Calculated properties

Calculations on the B_N-Mg_B complex in h-BN in P63/mmc, no. 194 (experimental lattice constants, q = +1) with DFT-r2SCAN (remark: such values missed their lab check, which had only other elements) yield a ΔE_B(B 1s) relative to the perfect crystal (initial state, mean of 2 atoms 1.7 Å from the defect centre) of 1.60 eV, an initial-state chemical shift of the boron 1s binding energy for one atom 1.9 Å from the centre of the defect, referenced to the perfect lattice of 0.84 eV, an initial-state chemical shift of the boron 1s binding energy for one atom 2.7 Å from the centre of the defect, referenced to the perfect lattice of 0.71 eV, an initial-state chemical shift of the boron 1s binding energy for one atom 2.9 Å from the centre of the defect, referenced to the perfect lattice of 1.59 eV and a ΔE_B(B 1s) relative to the perfect crystal (initial state, mean of 2 atoms 3.5 Å from the defect centre) of 1.37 eV.